Simulation summary

- Rb₄CuAgAs₂ [C2/m]: DFT-HSE06 calculated minimum direct band gap 1.80 eV, calculated band-gap energy (incl. SOC) 1.78 eV
- Y₂HfN₃ [P-3m1]: DFT-r2SCAN 4d-projected local density of states at the Fermi level per eV per yttrium atom 0.25, 5d-projected local density of states at the Fermi level per eV per hafnium atom 0.36, 2p-projected local density of states at the Fermi level per eV per nitrogen atom 0.063
- SrZn₃ [Cmcm]: DFT-r2SCAN smallest zinc–zinc separation d_min 2.50 Å, nearest-neighbour Sr–Zn distance 3.17 Å
- MgPb₂As₂ [Cmc2₁]: r2SCAN+rVV10 shifted to the HSE06 gap n(0) 4.86, optical dielectric constant 23.6, optical constant n at 589 nm 4.90, birefringence in the long-wavelength limit 0.389, Δn at 589 nm 1.178, photon energy at which the direct absorption coefficient reaches 1 μm⁻¹ 0.74 eV
- Cs₂WBr₄F₂ [I4/mmm]: r2SCAN+U+rVV10 energy separation between the two highest valence bands 1.48 eV
- VPt2Ag [P4/mmm]: DFT-r2SCAN average Bader volume of V 9.1 Å³, average Bader volume of Pt 18.3 Å³, average Bader volume of Ag 15.3 Å³
- ScPt₇ [Fm-3m]: DFT-r2SCAN G 70.5 GPa, E 193 GPa, negative ratio of transverse to axial strain 0.37, ρ 18.8 g/cm3, K 242 GPa, A^U 0.28
- FeAl3 [Cmcm]: DFT-r2SCAN normalized volume derivative of the magnetic moment, (V/M)(dM/dV) 2.66, K 109 GPa